formula & space group & case & functional & remark & result \\
\hline
CsOs$_2$O$_6$ & I4$_1$/amd & - & GGA-PBEsol & doubtful: the average over energy may be far from the value at the Fermi level itself, and can even change the other way & near-Fermi-level density of states (DOS, window half-width ≈ 0.4 eV) 0.595 states/eV per atom \\
MgZnSi$_2$N$_4$ & P2$_1$ & O$_\text{N}$ defect (site 2 of 4), substituted fraction x = 1/16 & MACE-MPA-0 (machine-learned potential) & - & energy of substitution -2.0 eV \\